Calculated properties

Fe$_{16}$SiC$_4$ [C2/m] / DFT (r2SCAN) / plasma frequency ω$_p$: 2.80 eV / √⟨v_F²⟩: 2.42 ×10⁵ m/s / ρ$_0$ × λ: 17.8 ×10⁻¹⁶ Ω m² / lowest plasma frequency ω$_p$: 2.66 eV / ħω_p (max): 2.99 eV / ρλ product along the best axis: 16.1 ×10⁻¹⁶ Ω m²
CoCu$_2$ [Cmcm] / DFT (r2SCAN) / plasma frequency ω$_p$: 5.08 eV / √⟨v_F²⟩: 4.83 ×10⁵ m/s / ρ$_0$ × λ: 10.1 ×10⁻¹⁶ Ω m² / lowest plasma frequency ω$_p$: 3.54 eV / ħω_p (max): 6.24 eV / ρλ product along the best axis: 7.10 ×10⁻¹⁶ Ω m²
Ca$_2$Pd$_6$P [C2/m] / DFT (r2SCAN) / plasma frequency ω$_p$: 4.03 eV / √⟨v_F²⟩: 5.52 ×10⁵ m/s / ρ$_0$ × λ: 18.3 ×10⁻¹⁶ Ω m² / lowest plasma frequency ω$_p$: 3.25 eV / ħω_p (max): 5.03 eV / ρλ product along the best axis: 12.2 ×10⁻¹⁶ Ω m²
CuSbF$_6$ [P-31c] / DFT (r2SCAN) / plasma frequency ω$_p$: 0.57 eV / √⟨v_F²⟩: 1.32 ×10⁵ m/s / ρ$_0$ × λ: 315 ×10⁻¹⁶ Ω m² / lowest plasma frequency ω$_p$: 0.56 eV / ħω_p (max): 0.58 eV / ρλ product along the best axis: 280 ×10⁻¹⁶ Ω m²
ZrTi$_2$NiPd$_3$As$_4$ [Pm] / DFT (r2SCAN) / plasma frequency ω$_p$: 0.99 eV / √⟨v_F²⟩: 2.23 ×10⁵ m/s / ρ$_0$ × λ: 121 ×10⁻¹⁶ Ω m² / lowest plasma frequency ω$_p$: 0.79 eV / ħω_p (max): 1.08 eV / ρλ product along the best axis: 98.8 ×10⁻¹⁶ Ω m²
Nb$_{12}$Pd$_3$In [Pmmm] / DFT (r2SCAN) / plasma frequency ω$_p$: 2.42 eV / √⟨v_F²⟩: 1.77 ×10⁵ m/s / ρ$_0$ × λ: 17.1 ×10⁻¹⁶ Ω m² / lowest plasma frequency ω$_p$: 2.02 eV / ħω_p (max): 2.77 eV / ρλ product along the best axis: 13.7 ×10⁻¹⁶ Ω m²
La6CoIn2N [P-1] / DFT (r2SCAN) / plasma frequency ω$_p$: 1.63 eV / √⟨v_F²⟩: 2.36 ×10⁵ m/s / ρ$_0$ × λ: 46.8 ×10⁻¹⁶ Ω m² / lowest plasma frequency ω$_p$: 1.46 eV / ħω_p (max): 1.73 eV / ρλ product along the best axis: 42.1 ×10⁻¹⁶ Ω m²
Ho$_7$Co$_4$InGe$_{12}$ [P4/m] / DFT (r2SCAN) / plasma frequency ω$_p$: 2.47 eV / √⟨v_F²⟩: 3.22 ×10⁵ m/s / ρ$_0$ × λ: 27.6 ×10⁻¹⁶ Ω m² / lowest plasma frequency ω$_p$: 1.63 eV / ħω_p (max): 3.61 eV / ρλ product along the best axis: 13.6 ×10⁻¹⁶ Ω m²
La3Zn2Ga [P4/mmm] / DFT (r2SCAN) / plasma frequency ω$_p$: 3.84 eV / √⟨v_F²⟩: 3.91 ×10⁵ m/s / ρ$_0$ × λ: 15.3 ×10⁻¹⁶ Ω m² / lowest plasma frequency ω$_p$: 3.82 eV / ħω_p (max): 3.89 eV / ρλ product along the best axis: 14.7 ×10⁻¹⁶ Ω m²
MgVB$_4$ [P6/mmm] / DFT (r2SCAN) / plasma frequency ω$_p$: 3.89 eV / √⟨v_F²⟩: 5.29 ×10⁵ m/s / ρ$_0$ × λ: 18.4 ×10⁻¹⁶ Ω m² / lowest plasma frequency ω$_p$: 2.92 eV / ħω_p (max): 4.29 eV / ρλ product along the best axis: 15.0 ×10⁻¹⁶ Ω m²
SrPtGe [P-6m2] / DFT (r2SCAN) / plasma frequency ω$_p$: 5.39 eV / √⟨v_F²⟩: 5.99 ×10⁵ m/s / ρ$_0$ × λ: 11.7 ×10⁻¹⁶ Ω m² / lowest plasma frequency ω$_p$: 2.95 eV / ħω_p (max): 6.26 eV / ρλ product along the best axis: 9.43 ×10⁻¹⁶ Ω m²
LaPd2P2 [P4/nmm] / DFT (r2SCAN) / plasma frequency ω$_p$: 3.82 eV / √⟨v_F²⟩: 5.92 ×10⁵ m/s / ρ$_0$ × λ: 20.6 ×10⁻¹⁶ Ω m² / lowest plasma frequency ω$_p$: 2.52 eV / ħω_p (max): 4.32 eV / ρλ product along the best axis: 15.9 ×10⁻¹⁶ Ω m²
ZnSn$_4$Sb$_5$ [R3m] / r2SCAN+rVV10 / plasma frequency ω$_p$: 1.93 eV / √⟨v_F²⟩: 4.37 ×10⁵ m/s / ρ$_0$ × λ: 63.0 ×10⁻¹⁶ Ω m² / lowest plasma frequency ω$_p$: 1.87 eV / ħω_p (max): 1.95 eV / ρλ product along the best axis: 58.1 ×10⁻¹⁶ Ω m²
La$_5$Au$_4$In [P4/mmm] / DFT (r2SCAN) / plasma frequency ω$_p$: 4.21 eV / √⟨v_F²⟩: 5.26 ×10⁵ m/s / ρ$_0$ × λ: 15.9 ×10⁻¹⁶ Ω m² / lowest plasma frequency ω$_p$: 4.04 eV / ħω_p (max): 4.29 eV / ρλ product along the best axis: 15.3 ×10⁻¹⁶ Ω m²
GeTeSe [C2/m] / r2SCAN+rVV10 / plasma frequency ω$_p$: 2.65 eV / √⟨v_F²⟩: 3.94 ×10⁵ m/s / ρ$_0$ × λ: 34.3 ×10⁻¹⁶ Ω m² / lowest plasma frequency ω$_p$: 1.73 eV / ħω_p (max): 3.36 eV / ρλ product along the best axis: 26.8 ×10⁻¹⁶ Ω m²
Y$_5$Ir$_2$Sb [I4/mcm] / DFT (r2SCAN) / plasma frequency ω$_p$: 2.29 eV / √⟨v_F²⟩: 2.48 ×10⁵ m/s / ρ$_0$ × λ: 25.0 ×10⁻¹⁶ Ω m² / lowest plasma frequency ω$_p$: 2.21 eV / ħω_p (max): 2.32 eV / ρλ product along the best axis: 24.6 ×10⁻¹⁶ Ω m²
Sr$_3$Rh$_4$Si$_4$ [I-43m] / DFT (r2SCAN) / plasma frequency ω$_p$: 2.14 eV / √⟨v_F²⟩: 2.92 ×10⁵ m/s / ρ$_0$ × λ: 34.4 ×10⁻¹⁶ Ω m²
NiPdAg [P4/nmm] / DFT (r2SCAN) / plasma frequency ω$_p$: 6.19 eV / √⟨v_F²⟩: 6.30 ×10⁵ m/s / ρ$_0$ × λ: 9.56 ×10⁻¹⁶ Ω m² / lowest plasma frequency ω$_p$: 5.86 eV / ħω_p (max): 6.34 eV / ρλ product along the best axis: 8.53 ×10⁻¹⁶ Ω m²
NiCl$_6$F$_2$ [C2/m] / r2SCAN+U+rVV10 / plasma frequency ω$_p$: 3.19 eV / √⟨v_F²⟩: 5.22 ×10⁵ m/s / ρ$_0$ × λ: 26.3 ×10⁻¹⁶ Ω m² / lowest plasma frequency ω$_p$: 0.19 eV / ħω_p (max): 5.47 eV / ρλ product along the best axis: 8.95 ×10⁻¹⁶ Ω m²
MnCo$_4$Ga$_3$ [R-3m] / DFT (r2SCAN) / plasma frequency ω$_p$: 3.52 eV / √⟨v_F²⟩: 3.62 ×10⁵ m/s / ρ$_0$ × λ: 16.7 ×10⁻¹⁶ Ω m² / lowest plasma frequency ω$_p$: 0.97 eV / ħω_p (max): 4.25 eV / ρλ product along the best axis: 11.4 ×10⁻¹⁶ Ω m²
Sr$_2$Ag$_5$Zn$_2$ [P4/mmm] / DFT (r2SCAN) / plasma frequency ω$_p$: 5.41 eV / √⟨v_F²⟩: 8.32 ×10⁵ m/s / ρ$_0$ × λ: 14.7 ×10⁻¹⁶ Ω m² / lowest plasma frequency ω$_p$: 4.86 eV / ħω_p (max): 5.67 eV / ρλ product along the best axis: 13.7 ×10⁻¹⁶ Ω m²
ZrRhGe$_2$ [Pbam] / DFT (r2SCAN) / plasma frequency ω$_p$: 2.02 eV / √⟨v_F²⟩: 2.07 ×10⁵ m/s / ρ$_0$ × λ: 27.0 ×10⁻¹⁶ Ω m² / lowest plasma frequency ω$_p$: 1.61 eV / ħω_p (max): 2.29 eV / ρλ product along the best axis: 23.2 ×10⁻¹⁶ Ω m²
La$_2$Y$_2$In$_3$ [Cmmm] / DFT (r2SCAN) / plasma frequency ω$_p$: 2.65 eV / √⟨v_F²⟩: 3.58 ×10⁵ m/s / ρ$_0$ × λ: 30.8 ×10⁻¹⁶ Ω m² / lowest plasma frequency ω$_p$: 1.31 eV / ħω_p (max): 3.23 eV / ρλ product along the best axis: 20.8 ×10⁻¹⁶ Ω m²
RhIrZn4Si2 [P-6m2] / DFT (r2SCAN) / plasma frequency ω$_p$: 5.81 eV / √⟨v_F²⟩: 10.8 ×10⁵ m/s / ρ$_0$ × λ: 16.3 ×10⁻¹⁶ Ω m² / lowest plasma frequency ω$_p$: 2.54 eV / ħω_p (max): 6.89 eV / ρλ product along the best axis: 11.8 ×10⁻¹⁶ Ω m²
Ti$_4$CoGe [P4/mcc] / DFT (r2SCAN) / plasma frequency ω$_p$: 2.10 eV / √⟨v_F²⟩: 1.41 ×10⁵ m/s / ρ$_0$ × λ: 17.7 ×10⁻¹⁶ Ω m² / lowest plasma frequency ω$_p$: 1.93 eV / ħω_p (max): 2.18 eV / ρλ product along the best axis: 16.0 ×10⁻¹⁶ Ω m²
Ba2LaNb5O15 [P4/mbm] / DFT (r2SCAN) / plasma frequency ω$_p$: 2.62 eV / √⟨v_F²⟩: 4.79 ×10⁵ m/s / ρ$_0$ × λ: 35.5 ×10⁻¹⁶ Ω m² / lowest plasma frequency ω$_p$: 1.51 eV / ħω_p (max): 4.00 eV / ρλ product along the best axis: 16.1 ×10⁻¹⁶ Ω m²
BaPtAl$_9$ [P6$_3$/mmc] / DFT (r2SCAN) / plasma frequency ω$_p$: 3.93 eV / √⟨v_F²⟩: 6.88 ×10⁵ m/s / ρ$_0$ × λ: 22.6 ×10⁻¹⁶ Ω m² / lowest plasma frequency ω$_p$: 3.45 eV / ħω_p (max): 4.15 eV / ρλ product along the best axis: 20.2 ×10⁻¹⁶ Ω m²
Nb$_3$Ir$_2$In$_3$ [P-62m] / DFT (r2SCAN) / plasma frequency ω$_p$: 3.19 eV / √⟨v_F²⟩: 3.65 ×10⁵ m/s / ρ$_0$ × λ: 20.1 ×10⁻¹⁶ Ω m² / lowest plasma frequency ω$_p$: 2.84 eV / ħω_p (max): 3.79 eV / ρλ product along the best axis: 13.3 ×10⁻¹⁶ Ω m²
AgTe$_2$Se [R3m] / r2SCAN+rVV10 / plasma frequency ω$_p$: 6.45 eV / √⟨v_F²⟩: 8.29 ×10⁵ m/s / ρ$_0$ × λ: 10.3 ×10⁻¹⁶ Ω m² / lowest plasma frequency ω$_p$: 6.08 eV / ħω_p (max): 7.14 eV / ρλ product along the best axis: 8.41 ×10⁻¹⁶ Ω m²
TiCrGaC [P6$_3$mc] / DFT (r2SCAN) / plasma frequency ω$_p$: 1.68 eV / √⟨v_F²⟩: 2.01 ×10⁵ m/s / ρ$_0$ × λ: 38.6 ×10⁻¹⁶ Ω m² / lowest plasma frequency ω$_p$: 1.31 eV / ħω_p (max): 1.84 eV / ρλ product along the best axis: 31.7 ×10⁻¹⁶ Ω m²
Y$_4$CoIr [C2/c] / DFT (r2SCAN) / plasma frequency ω$_p$: 1.87 eV / √⟨v_F²⟩: 2.49 ×10⁵ m/s / ρ$_0$ × λ: 38.6 ×10⁻¹⁶ Ω m² / lowest plasma frequency ω$_p$: 1.47 eV / ħω_p (max): 2.18 eV / ρλ product along the best axis: 30.0 ×10⁻¹⁶ Ω m²
Ca3Rh4Ga2 [C2/m] / DFT (r2SCAN) / plasma frequency ω$_p$: 3.18 eV / √⟨v_F²⟩: 4.20 ×10⁵ m/s / ρ$_0$ × λ: 22.8 ×10⁻¹⁶ Ω m² / lowest plasma frequency ω$_p$: 2.19 eV / ħω_p (max): 4.10 eV / ρλ product along the best axis: 14.6 ×10⁻¹⁶ Ω m²